First-principles data

Q: What does r2SCAN+rVV10 give for a freestanding (011)-oriented ZrO2 thin film 8 cation layers thick, cut from the ferroelectric orthorhombic Pca2_1 phase (polar along c, 1 N_O (positive face) and 1 F_O (negative face) per 38 Å² surface cell) (remark: not checked against measurements)?
A: The mean bond length of N bound to 4 cations (inside the film) is 2.13 Å and the mean Bader charge of N bound to 4 cations (inside the film) is -1.65 e.

Q: What does r2SCAN+rVV10 give for a free-standing HfO2 slab (parent phase: monoclinic P21/c, orientation: (-111), cation layers: 5) (2 O replaced by NH on each surface per 44 Å² cell) (remark: not checked against measurements)?
A: The average surface M–N_4c bond length is 2.11 Å, the avg. Bader charge of surface N (CN = 4) is -1.70 e, the average bond length d_avg between surface NH2 and its 2 coordinating cations is 2.29 Å, the average Bader charge of surface NH2 bonded to 2 cations is -0.62 e, the average surface M–O_3c bond length is 2.13 Å and the avg. Bader charge of surface O (CN = 3) is -1.33 e.

Q: What does r2SCAN+rVV10 give for a free-standing (001) film of 6 cation layers cut from polar orthorhombic (Pca21) Hf0.5Zr0.5O2 (polar axis c, Hf and Zr in alternate planes, with 1 × (3 O replaced by 2 N) on each face per 26 Å² cell, faces named by its polarization as cut) (remark: not checked against measurements; the film left that phase as it relaxed, and what it became depends on the search)?
A: The average bond length d_avg of N coordinated to 4 metal atoms at the surface with positive polarization charge is 2.16 Å, the average Bader charge of 4-fold coordinated N on the positive polar surface is -1.73 e, the average bond length d_avg of O coordinated to 2 metal atoms at the surface with positive polarization charge is 2.02 Å and the average Bader charge of 2-fold coordinated O on the positive polar surface is -1.30 e.

Task: estimate the r2SCAN+rVV10 result for a free-standing (10-10) film of 6 cation layers cut from wurtzite (P63mc) AlN (2×1 cell, with 2 H2O taken up on each face per 31 Å² cell) (remark: not checked against measurements).
Answer: average surface M–N_4c bond length 1.89 Å, avg. Bader charge of surface N (CN = 4) -2.41 e, average bond length d_avg between surface NH and its 3 coordinating cations 1.90 Å, average Bader charge of surface NH bonded to 3 cations -1.62 e, mean NH2–cation bond distance for surface NH2 with 1 cation neighbour 1.81 Å and ⟨q_Bader⟩ of μ_1-NH2 at the surface -0.77 e